Ru(0001) (clean surface), C atom (bonded to 3 H and C; one of 2 alike) of intact adsorbed 3-hexyne, coverage 0.99 per nm² | PBEsol ΔSCF on r²SCAN+rVV10 geometries (remark: its lab check passed, but had no case like this) | core-level C 1s binding energy (from the Fermi level, calibrated to one measured line): 284.34 eV
GaP (gallium phosphide) (F-43m), silicon on a gallium site at a coherent twin boundary (CTB) on (111), a rotation twin, charge +1 | r²SCAN (VASP) | Bader charge of Si (on the site nearest the fault plane): 1.8 e | shortest Si-P distance (on the site nearest the fault plane): 2.286 Å | displacement of Si off its site (on the site nearest the fault plane): 0.00 Å | Bader charge of Si (far from the fault): 1.9 e | shortest Si-P distance (far from the fault): 2.284 Å | displacement of Si off its site (far from the fault): 0.01 Å
Cu(111) (clean surface), C atom (in CH3In; bonded to 3 H and In) of reacted InMe3 (split into CH3In (on Cu) and 2 × CH3 (on Cu)), coverage 1.14 per nm² | r²SCAN on r²SCAN+rVV10 geometries (remark: other products may be lower) | Bader charge of C (ground state): -0.34 e
the reaction cyclo[CH2CH2CH2CH2CH]* → cyclo[CH2CH2CH2CHCH]* + H* on N/Ti-terminated TiN(100) | r²SCAN+rVV10//rev-vdW-DF2 (remark: the same calculation in rev-vdW-DF2 missed its lab check) | activation barrier from the adsorbed reactant: 1.18 eV
splitting of adsorbed Ta(NH₂)Cl₂ into adsorbed Ta(NH₂)Cl and one chlorine adatom on the nitrogen-terminated (10-11) plane of epsilon-phase TaN | r²SCAN+rVV10//rev-vdW-DF2 (remark: the same calculation in rev-vdW-DF2 missed its lab check) | activation barrier from the adsorbed reactant: 0.12 eV
isolated neutral Cl–Lu diatomic system, lowest electronic state found, classical scattering by the repulsive part of the potential, Cl striking Lu at rest, by laboratory energy | scalar-relativistic r²SCAN (remark: not checked against measurements) | nuclear stopping cross section (at 120 eV): 139 eV Å² | nuclear stopping cross section (at 361 eV): 254 eV Å² | nuclear stopping cross section (at 1203 eV): 447 eV Å² | nuclear stopping cross section (at 3608 eV): 695 eV Å²
*NbBr₃ → *NbBr₂ + *Br on NbSi₂(10-12) (Si-terminated) | RPBE//rev-vdW-DF2 (remark: this method puts whole depositions too far uphill; the surface itself rearranges) | reaction energy (each species adsorbed separately): 0.16 eV
the reaction Mo(HN(CH3)2)(N(CH3)2)2N* → Mo(N(CH3)2)2N* + HN(CH3)2* on Mo/N-terminated β-Mo2N(001) | harmonic transition-state theory on r²SCAN+rVV10//rev-vdW-DF2 (remark: the same calculation in rev-vdW-DF2 missed its lab check on barriers; only an estimate, as no saddle converged) | log10 of the forward rate constant in s⁻¹ (200 °C): 0.8 | log10 of the forward rate constant in s⁻¹ (300 °C): 3.2 | log10 of the forward rate constant in s⁻¹ (400 °C): 4.9 | log10 of the backward rate constant in s⁻¹ (300 °C, per site at unit coverages): -0.6
HCHO adsorbate on RuAl(100), Al-terminated | r²SCAN+rVV10//rev-vdW-DF2 (remark: the same calculation in rev-vdW-DF2 missed its lab check on binding energies) | harmonic free energy of adsorption at 10 Pa (200 °C): -0.58 eV | harmonic free energy of adsorption at 10 Pa (300 °C): -0.33 eV | harmonic free energy of adsorption at 10 Pa (400 °C): -0.08 eV
V_O in amorphous Ga-Zn-O (Ga:Zn = 5:1 at. ratio) | HSE06 + transition-state theory with r²SCAN prefactors (remark: a learned potential made the glass; not checked against measurements) | standard deviation over samples of the activation energy of the defect's diffusivity (charge +2, 100 to 400 °C): 0.27 eV
fcc Cu/fcc Ir (111) interface, listed from the bottom up, matched at 13:12 surface cells, strained by up to 1.7%, each crystal's close-packed rows turned from the last one's by 16° | PBEsol + Landauer transport (remark: the same calculation in r2SCAN missed its lab check; an idealized interface) | specific resistance: 0.488 fΩ m² | mean electron reflection probability (incident from the lower Cu): 24.3 % | mean electron reflection probability (incident from the upper Ir): 57.7 % | Landauer conductance per area: 0.8400 ×10¹⁵ S/m²
surface reaction TiCl₄* → TiCl₃* + Cl* on the Al-terminated γ-TiAl(110) surface | harmonic transition-state theory on optB88-vdW//rev-vdW-DF2 (remark: the same calculation in rev-vdW-DF2 missed its lab check on barriers) | log10 of the forward rate constant in s⁻¹ (200 °C): 7.4 | log10 of the forward rate constant in s⁻¹ (300 °C): 8.5 | log10 of the forward rate constant in s⁻¹ (400 °C): 9.2 | log10 of the backward rate constant in s⁻¹ (300 °C, per site at unit coverages): 11.6 | log10 of the reaction probability per collision from the gas (300 °C): 0.0
layered h-Al₀.₇₅Sc₀.₂₅N (constrained flat) doped with 8.33 cat.% Zn and with O on 8.33% of the anion sites, stress-free, one quasi-random Al32Sc12Zn4N44O4 cell | DFT (PBEsol) (remark: not checked against measurements) | lattice constant a: 3.405 Å | lattice constant c: 4.280 Å
the reaction SiHCH3* → SiCH3* + H* on Mo(110) | r²SCAN+rVV10//rev-vdW-DF2 (remark: not checked against measurements) | reaction energy (each species adsorbed separately): -0.43 eV
gas-phase ion-pair process e + SF₅Br → SF₄Br⁺ + F⁻ + e with the cation as an ion–neutral complex | ωB97M-V//ωB97X-D3(BJ) (remark: not checked against measurements) | thermochemical threshold energy at 0 K: 9.37 eV
amorphous mixed oxide of indium, gallium and zinc in the atomic proportions 4:2:3, O atom (of a hydroxyl; neighbours Zn at 1.94 Å (which has 5 O), In at 2.11 Å (5 O); H at 1.017 Å; 1.02 Å from the defect) at interstitial H (charge +1; as a hydroxyl; nearest metals Zn at 2.3 Å, In at 2.4 Å, Ga at 2.5 Å, Zn at 2.7 Å and In at 3.0 Å) | r²SCAN ΔSCF (remark: a learned potential made the glass; includes a lasting rearrangement of the glass; without the cell's charged background, about 0.2 eV higher per unit of positive charge) | core-level O 1s binding-energy shift (relative to its element's mean in the defect-free film): 0.64 eV